{"formula": "Ni5Si2B", "sg": "I4/mcm", "xc": "DFT (r2SCAN)", "magnetization M [μ_B/atom]": 0.0}
{"formula": "cubic distrontium germanide (Sr2Ge)", "sg": "Fm-3m, cubic", "xc": "DFT (r2SCAN)", "magnetization M [μ_B/atom]": 0.0}
{"formula": "monoclinic Mn2BrCl3", "sg": "P21, monoclinic", "xc": "r2SCAN+U", "theoretical density [g/cm^3]": 3.44, "energy above the lowest-energy combination of other phases [meV/atom]": 29}
{"formula": "tetragonal CeFe8Rh4", "sg": "I4/mmm, tetragonal", "xc": "DFT (r2SCAN)", "calculated energy gap [eV]": 0.0}
{"formula": "orthorhombic RbTiI3", "sg": "Pnma, orthorhombic", "xc": "r2SCAN+U", "remark": "the magnetic order is undecided", "magnetization M [μ_B/atom]": 0.4}
{"formula": "Sc5MnSi4", "sg": "C2/m", "xc": "DFT (PBE)", "magnetization M [μ_B/atom]": 0.0}
{"formula": "cubic ReCoAl2", "sg": "Fm-3m, cubic", "xc": "DFT (r2SCAN)", "calculated energy gap [eV]": 0.0}
{"formula": "tetragonal La2WN2", "sg": "P4/nmm, tetragonal", "xc": "DFT (r2SCAN)", "magnetization M [μ_B/atom]": 0.0}
{"formula": "Sr3Zn2Sn2N6", "sg": "R-3m", "xc": "r2SCAN+rVV10", "G [GPa]": 81, "modulus of elasticity in tension [GPa]": 204}
{"formula": "cubic Cs2CeI6", "sg": "Fm-3m, cubic", "xc": "DFT (PBE)", "formation energy per atom [eV/atom]": -1.4}
{"formula": "hexagonal Na3Li(O2)2", "sg": "P-6m2, hexagonal", "xc": "hybrid DFT (HSE06)", "calculated energy gap [eV]": 3.8}
{"formula": "orthorhombic magnesium tin nitride (MgSnN2)", "sg": "Pna21, orthorhombic", "xc": "r2SCANh", "atomic volume [Å³ per atom]": 14}
{"formula": "cubic Th3Ni3Sb4", "sg": "I-43d, cubic", "xc": "hybrid DFT (HSE06)", "calculated direct band gap [eV]": 1.21}
{"formula": "cubic TiCoRhGe", "sg": "F-43m, cubic", "xc": "DFT (r2SCAN)", "atomic volume [Å³ per atom]": 13}
{"formula": "trigonal TiFeCo2Al2", "sg": "P3m1, trigonal", "xc": "DFT (PBE)", "atomic volume [Å³ per atom]": 12}
{"formula": "Na3N", "sg": "Pm-3m", "xc": "r2SCAN with spin-orbit coupling", "signed inversion gap at the r2SCAN level (positive if normal, negative if inverted) [eV]": -0.40}
{"formula": "triclinic As2Cl4", "sg": "P-1, triclinic", "xc": "r2SCAN+D4", "magnetization M [μ_B/atom]": 0.0}
{"formula": "ErPdSn", "sg": "P-62m", "xc": "DFT (PBE)", "theoretical density [g/cm^3]": 10.04, "density of states at the Fermi level [per eV per atom]": 0.41}
{"formula": "Na3VCl6", "sg": "P21/c", "xc": "DFT (PBE)", "atomic volume [Å³ per atom]": 24}
{"formula": "Cu2BeS2", "sg": "I-42d", "xc": "r2SCAN+rVV10", "formation energy per atom [eV/atom]": -0.4}
{"formula": "hexagonal UNi2Al3", "sg": "P6/mmm, hexagonal", "xc": "DFT (r2SCAN)", "maximum magnetic moment on an individual atom [μB]": 2.18, "saturation magnetization [T]": 0.00, "Fermi-level spin polarization magnitude [%]": 0.0, "ferromagnetic stabilization energy relative to the lowest competing magnetic order [meV per magnetic atom]": -77}
{"formula": "hexagonal Hf2Nb3Ir3", "sg": "P63/mcm, hexagonal", "xc": "DFT (r2SCAN)", "atomic volume [Å³ per atom]": 18}
{"formula": "orthorhombic Th2Ni2Sn", "sg": "Cmmm, orthorhombic", "xc": "DFT (r2SCAN)", "bulk modulus B [GPa]": 100}
{"formula": "orthorhombic GdScTa2B6", "sg": "Pmc21, orthorhombic", "xc": "DFT (r2SCAN)", "atomic volume [Å³ per atom]": 11}